DFT results

HISS run on As dangling bond (backed by one As, one Ga and one In) with added NH2 near the interface of Al2O3 on As-terminated In0.5Ga0.5As(001), in In0.5Ga0.5As, 1.3 Å from the lower As-terminated In0.5Ga0.5As(001)/Al2O3 interface (no. 2) (remark: one site in one model; a lower structure may be missing; the passivant also bonds to other atoms; the defect moves or rebonds away from this site; its depth differs with its charge; the same calculation in HSE06 missed its lab check) finished: (0/-2) charge transition level above the VBM of In0.5Ga0.5As = 0.84 eV